Calculated properties

compound & method & remark & E − E(P43212) [meV/atom] \\
\hline
germanium-I & LDA & doubtful: it includes the strain energy of another functional's geometry & -108.1 \\